GGA-PBE gives orthorhombic SnSiO4 [Pmma, #51] (keeping the GeSiO4 lattice) an effective mass of electrons of 0.61 m_0.
GGA-PBE gives Mg2Zn2S2SeTe [P1] (-3% biaxial strain in the (001) plane, other dimensions held) an effective mass of electrons of 0.20 m_0.
GGA-PBEsol gives rhombohedral Pb4GeSeTe4 [R3m, #160] (under biaxial strain of +1.6% in the (0001) plane) an effective mass of electrons of 0.51 m_0.
GGA-PBEsol gives ScYAl2O6 [I-42m] an effective mass of electrons of 1.04 m_0.
vdW-DF-cx gives moschelite (HgI) [I4/mmm, #139] (P = 1 GPa) an effective mass of electrons of 0.18 m_0.
GGA-PBE gives tetragonal In2AlP2As [I-4m2, #119] an effective mass of electrons of 0.07 m_0.
PBE+D3 predicts that Zn2SSe [P3m1] (-1.5% biaxial strain in the (0001) plane) has an effective mass of electrons of 0.14 m_0.
GGA-PBE gives monoclinic K4NaCl5 [C2/m, #12] (under biaxial strain of -1% in the (001) plane) an effective mass of electrons of 0.45 m_0.